Simulation summary

With LAK, we obtain for Ta5Ti3Si8 [Cm] (remark: doubtful: it includes the strain energy of another functional's geometry) an enthalpy of formation of -0.52 eV per atom. With PBEsol, we obtain for a neutral vacant manganese site (Vac_Mn) (site 2 of 2) in Na2MnSiSe4 [P-4] (supercell of 32 atoms) a computed largest gap near E_F of 0.500 eV and a computed E_LUMO − E_HOMO of 0.229 eV. Calculations on a neutral vacant silicon site (Vac_Si) (site 3 of 3) in La2TiIr3Si4 [P-4m2] (supercell of 30 atoms) with PBEsol yield a DOS within ~0.4 eV of E_F of 0.711 states/eV per atom. Calculations on a cobalt-for-iron substitution (Co_Fe) in FeCu4S4 [I-42m] (1 in every 4 substituted) with LDA yield a DOS within ~0.4 eV of E_F of 0.527 states/eV per atom, a spin polarisation near the Fermi level of 9.71 %, a M_tot per cell of 14.85 μB and a largest atomic spin magnetic moment of 2.997 μB. With r2SCAN+rVV10, we obtain for a (100) slab of Cs2NiCl5 [I4mm] (d_slab = 14.4 Å) a largest atomic spin magnetic moment of 0.853 μB. With PBEsol, we obtain for a carbon-for-nitrogen substitution (C_N) (next to 1 Al and 3 Ga) in ordered In0.125Ga0.625Al0.25N [P-4m2] (1 in every 16 substituted) a substitution energy of 3.86 eV. With HISS, we obtain for the (11-20) surface of MgCo4Ga3 [R-3m] (6.1 Å film) a computed band gap of 0.00 eV. Calculations on a (010) slab of YO2 [C2/m] (d_slab = 3.7 Å) with HSE06 yield an E_vac − E_VBM of 5.53 eV. Calculations on a zirconium-for-silver substitution (Zr_Ag) in AgCu2PS4 [Pmn21] (1 in every 4 substituted) with PBEsol (remark: doubtful: the moment doesn't fit the electron count, so bands are partly filled on this k-mesh) yield a M_tot per cell of 0.840 μB and a largest atomic spin magnetic moment of 0.152 μB. Calculations on MgYHgTl [Imm2] with PET-MAD-S 1.6 (machine-learned potential) yield a mean atomic volume of 23.8 A^3/atom. With PBEsol, we obtain for TaMoO4 [I41md] a lowest zone-center optical phonon frequency (negative if imaginary) of 126.4 cm-1. With PBEsol, we obtain for Sc5Co4Ga [P4/mmm] an elastic stiffness c13 of 85.57 GPa, an elastic stiffness c33 of 172.2 GPa, an elastic stiffness c44 of 58.49 GPa, a largest atomic spin magnetic moment of 0.404 μB, a Poisson's ratio (Hill) of 0.294 and a polycrystalline longitudinal sound velocity of 5.705 km s⁻¹. Calculations on a neutral vacant yttrium site (Vac_Y) in YSc2In3N6 [P4/mmm] (supercell of 48 atoms) with DD-PBE0 yield a computed largest gap near E_F of 0.988 eV, a computed E_LUMO − E_HOMO of 0.000 eV, a M_tot per cell of 1 μB and a largest atomic spin magnetic moment of 0.101 μB. With PBEsol+DMFT, we obtain for O substituting for N (next to 3 Nb and 3 Ti) in Ti2Nb2CN3 [C2/m] (16.7% O) a largest persistent d-electron local moment in the paramagnet of 0.093 μB and a largest equal-time local magnetic moment of any d shell of 1.614 μB. Calculations on Ta5Ti6NbAl12 [I4/mmm] with PBEsol yield a DOS within ~0.4 eV of E_F of 0.677 states/eV per atom and an alloy formation enthalpy from the P4/mmm parent compounds TiNbAl2 and TaTiAl2 of 0.984 meV per atom. Calculations on a neutral rhodium self-interstitial (Rh_i) in SrRh6SiAs3 [P-6m2] (supercell of 33 atoms) with r2SCAN yield a DOS within ~0.4 eV of E_F of 0.410 states/eV per atom. Calculations on BaMnNiP2 [I-4m2] with HSE06 yield a DOS within ~0.4 eV of E_F of 0.313 states/eV per atom. Calculations on a neutral vacant tantalum site (Vac_Ta) in TaWRu6 [P4/mmm] (32-atom simulation cell, with respect to the elemental phases) with HSE06 (remark: doubtful: it includes the strain energy of another functional's geometry) yield a defect formation enthalpy ΔH_f of 5.83 eV. Calculations on a (001) slab of vanadium monoboride [Pnma] (d_slab = 6.4 Å) with r2SCAN-L yield a computed band gap of 0.00 eV. When bulk VB (Cmcm) is measured, the band gap is 0 eV (metallic, no gap). Calculations on a (110) slab of ordered Ta0.5Nb0.5W [P4/mmm] (d_slab = 11.3 Å) with PBEsol yield an electron work function of 4.75 eV. Calculations on a (11-20) slab of ordered K2.5Li0.5Sb [R-3m] (d_slab = 11.9 Å) with r2SCAN+D3(BJ)-ATM+SOC (remark: doubtful: it includes the strain energy of another functional's geometry) yield a specific surface energy of 0.35 J m⁻². With PBEsol, we obtain for a (001) slab of Ca3Au9Sn2 [C2/m] (d_slab = 13.4 Å) an electron work function of 3.69 eV. Calculations on Al substituting for Co in FeCo2InN [P2/m] (1 in 12) with PBEsol yield a substitution energy of 0.47 eV. Calculations on the (100) surface of Pb2OF2 [P42/nmc] (16.3 Å film) with PBEsol yield a specific surface energy of 0.31 J m⁻².